With r²SCAN, we obtain for ZnCr2Se2S2 (space group F-43m, no. 216) an occupation n_3p per S atom of 4.9 and a centroid of the occupied S 3p PDOS (E_VBM = 0) of -3.08 eV.

With r²SCAN, we obtain for ScCoPdAl (space group F-43m, no. 216) an occupation n_3d per Sc atom of 1.9, a band center ε_3d − EF of occupied Sc states of -2.41 eV, an occupation n_3d per Co atom of 7.9, a band center ε_3d − EF of occupied Co states of -2.02 eV, an occupation n_4d per Pd atom of 9.2 and a band center ε_4d − EF of occupied Pd states of -4.00 eV.

Calculations on Sc8Ge3PTe4 (space group R-3m, no. 166) with r²SCAN yield an occupation n_3p per P atom of 4.2, a band center ε_3p − EF of occupied P states of -3.25 eV, an occupation n_5s per Te atom of 1.7, a band center ε_5s − EF of occupied Te states of -12.14 eV, an occupation n_5p per Te atom of 4.7 and a band center ε_5p − EF of occupied Te states of -3.75 eV.

Calculations on LaPd2Sn (space group Pnma, no. 62) with r²SCAN yield an occupation n_5d per La atom of 2.0, a band center ε_5d − EF of occupied La states of -2.53 eV, an occupation n_4f per La atom of 0.2, a band center ε_4f − EF of occupied La states of -2.15 eV, an occupation n_4d per Pd atom of 9.3 and a band center ε_4d − EF of occupied Pd states of -3.23 eV.

Calculations on TaNb6W5 (space group Immm, no. 71) with r²SCAN yield an occupation n_5d per Ta atom of 3.9, a band center ε_5d − EF of occupied Ta states of -1.78 eV, an occupation n_4d per Nb atom of 4.3, a band center ε_4d − EF of occupied Nb states of -2.05 eV, an occupation n_5d per W atom of 4.9 and a band center ε_5d − EF of occupied W states of -1.97 eV.

With r²SCAN, we obtain for Ru2GaAs (space group P4/mmm, no. 123) an occupation n_4s per As atom of 1.5, a band center ε_4s − EF of occupied As states of -12.37 eV, an occupation n_4p per As atom of 3.1 and a band center ε_4p − EF of occupied As states of -5.61 eV.

With r²SCAN, we obtain for BaPtGa4 (space group Cmcm, no. 63) an occupation n_4p per Ga atom of 2.1 and a band center ε_4p − EF of occupied Ga states of -2.99 eV.

Calculations on PtAgIn4 (space group P4/mmm, no. 123) with r²SCAN yield an occupation n_5d per Pt atom of 9.0, a band center ε_5d − EF of occupied Pt states of -3.50 eV, an occupation n_4d per Ag atom of 9.7, a band center ε_4d − EF of occupied Ag states of -5.63 eV, an occupation n_5s per In atom of 1.2 and a band center ε_5s − EF of occupied In states of -5.67 eV.

Calculations on BiF3 (bismuth trifluoride) (space group Imm2, no. 44) with r2SCAN+rVV10 yield an occupation n_6s per Bi atom of 1.8, a centroid of the occupied Bi 6s PDOS (E_VBM = 0) of -6.79 eV, an occupation n_6p per Bi atom of 1.0, a centroid of the occupied Bi 6p PDOS (E_VBM = 0) of -3.53 eV, an occupation n_2p per F atom of 5.6 and a centroid of the occupied F 2p PDOS (E_VBM = 0) of -2.31 eV.

With r2SCAN+rVV10, we obtain for Al2GeTe4 (space group I-4, no. 82) an occupation n_3p per Al atom of 1.8, an occupation n_4s per Ge atom of 1.9, a centroid of the occupied Ge 4s PDOS (E_VBM = 0) of -7.47 eV, an occupation n_4p per Ge atom of 2.0, an occupation n_5s per Te atom of 1.7 and a centroid of the occupied Te 5s PDOS (E_VBM = 0) of -11.66 eV.

With r2SCAN+rVV10, we obtain for Ge2SiAs3 (space group C2/m, no. 12) an occupation n_4p per As atom of 3.4 and a centroid of the occupied As 4p PDOS (E_VBM = 0) of -3.36 eV.

Calculations on MgHf2FeIr2Al2 (space group P-4m2, no. 115) with r²SCAN yield an occupation n_3p per Al atom of 2.6 and a band center ε_3p − EF of occupied Al states of -3.42 eV.

With r²SCAN, we obtain for Sc4SiAsS2 (space group P2/m, no. 10) an occupation n_4p per As atom of 4.1, a band center ε_4p − EF of occupied As states of -3.23 eV, an occupation n_3p per S atom of 4.8 and a band center ε_3p − EF of occupied S states of -5.07 eV.

Calculations on Na4Sn4(C2O4)3F6 (space group P-1, no. 2) with r²SCAN yield an occupation n_2p per O atom of 4.7, a centroid of the occupied O 2p PDOS (E_VBM = 0) of -4.46 eV, an occupation n_2p per F atom of 5.7 and a centroid of the occupied F 2p PDOS (E_VBM = 0) of -4.03 eV.

Calculations on LaYRu (space group I4mm) with r2SCAN+rVV10 yield an occupation n_4d per Ru atom of 7.4 and a band center ε_4d − EF of occupied Ru states of -2.02 eV.

Calculations on SrYGa3 (space group Cmcm, no. 63) with r²SCAN yield an occupation n_4d per Y atom of 1.8, a band center ε_4d − EF of occupied Y states of -1.54 eV, an occupation n_4s per Ga atom of 1.1, a band center ε_4s − EF of occupied Ga states of -6.36 eV, an occupation n_4p per Ga atom of 2.6 and a band center ε_4p − EF of occupied Ga states of -1.95 eV.